Q: What does r2SCAN+U give for Ba₃Fe₂O₉Sr [P-3m1, no. 164]?
A: The gap slope with pressure is 40.9 meV/GPa, the calculated gap slope with log volume is -3.82 eV, the calculated least direct gap slope with log volume is -1.73 eV, the log moment slope with log volume is 0.49 and the hydrostatic bulk modulus is 93.4 GPa.